Computed values

compound & space group & system & theory & remark & surface energy σ [J/m2] \\
\hline
tetragonal V$_3$Ag$_2$ & I4/mmm, #139 & (110) surface plane, 4.2 Å film & MACE-MPA-0 (machine-learned potential) & - & 1.48 \\
triclinic BaI$_4$ & P$\bar{1}$, #2 & (100) surface plane, 17.2 Å film & PBEsol & - & 0.15 \\
trigonal NiAl$_5$ & P$\bar{3}$m1, #164 & (10$\bar{1}$0) surface plane, 4.9 Å film & MACE-MPA-0 (machine-learned potential) & - & 1.01 \\
cubic YGaF$_6$ & Fm$\bar{3}$m, #225 & (001) surface plane, 12.2 Å film & PBEsol & - & 0.67 \\
InAlAsSb & Pmn21 & (100) surface, 19.5 Å film & HSE06 & - & 0.51 \\
tetragonal BaAg$_2$Al$_2$ & I4/mmm, #139 & (100) surface plane, 4.4 Å film & mBEEF & doubtful: it includes the strain energy of another functional's geometry & 0.75 \\
trigonal Co$_2$GaGe$_2$ & P$\bar{3}$m1, #164 & (0001) surface plane, 9.4 Å film & r²SCAN & - & 1.17 \\
Sc2In3N5 & R3m & (11-20) surface, 5.2 Å film & r2SCAN+D3(BJ)-ATM+SOC & doubtful: it includes the strain energy of another functional's geometry & 1.78 \\